Formula & Space group & System & Theory & Remark & Result \\
\hline
Ge$_{2}$N$_{2}$O & No. 36 & Se substituting for N ($\mathrm{Se_{N}}$), 1 out of 16 & r2SCAN+SOC & doubtful & ΔE$_{sub}$ 3.27 eV \\
VBr2 & P-3m1 & neutral He interstitial, 27-atom cell & r2SCAN+D3(BJ) & not the ground state & cell spin magnetic moment 27 μB; largest local spin magnetic moment μ$_{spin}$ 2.722 μB \\
ZrHf$_{4}$S$_{10}$ & No. 164 & neutral interstitial Zr ($\mathrm{Zr_{i}}$), pure-element reservoirs, 60-atom supercell & r²SCAN & doubtful: it includes the strain energy of another functional's geometry & E$_{f}$ -1.37 eV \\
SnHgCa$_{2}$ (110) & No. 225 & 16.0 Å slab & WC & doubtful: it includes the strain energy of another functional's geometry & specific surface energy 0.69 J/m^2 \\
AlPt$_{2}$ScCa & No. 119 & - & r2SCAN-L & doubtful: it includes the strain energy of another functional's geometry & enthalpy of formation -1.06 eV per atom \\
Cu$_{3}$Ba$_{2}$O$_{5}$ (100) & No. 65 & 5.9 Å slab & r²SCAN & - & specific surface energy 0.74 J/m^2 \\
Au$_{4}$ZrSc$_{5}$ (110) & No. 123 & 7.0 Å slab & GGA-PBEsol & - & mean density of states in a window of roughly ±0.2 eV centred on E$_{F}$ 1.140 states/eV per atom \\
AlInSc$_{2}$C & No. 123 & Zn substituting for In ($\mathrm{Zn_{In}}$), doped with 25% zinc & HSE & - & mean density of states in a window of roughly ±0.4 eV centred on E$_{F}$ 0.234 states/eV per atom \\
CaMg$_{2}$PBi (11$\bar{2}$0) & No. 156 & 4.5 Å slab & HISS & - & calculated minimum direct band gap 2.003 eV \\
Cu$_{5}$Co$_{2}$ & No. 71 & - & GGA-PBEsol & - & mean density of states in a window of roughly ±0.2 eV centred on E$_{F}$ 1.013 states/eV per atom; spin polarization near the Fermi level -65.23 %; Voigt–Reuss–Hill shear modulus 69.21 GPa; Young's modulus (Voigt–Reuss–Hill average) 184.4 GPa; largest local spin magnetic moment μ$_{spin}$ 1.477 μB; polycrystalline Poisson's ratio ν (Hill average) 0.332 \\
ZnHgBeTe$_{3}$ (010) & No. 44 & 8.5 Å slab & MS1 & - & VBM depth below vacuum 4.98 eV \\
AlCrSe$_{3}$ & No. 36 & - & mBEEF & - & largest local spin magnetic moment μ$_{spin}$ 3.193 μB \\